Simulation summary

| Crystal | Space group | Functional | Remark | Volume [Å^3/atom] |
|---|---|---|---|---|
| Fe9Al2Ga | Immm, no. 71 | PBEsol | - | 11.4 |
| Li2TlI3 | P-4m2, no. 115 | HSE06 | - | 34.9 |
| SrPt2InSb | P21/m | PBEsol | - | 22.7 |
| TlAsTe2 | R-3m, no. 166 | PBEsol | doubtful: it relaxed to a cell whose proportions differ from the given one's by over 8% | 29.4 |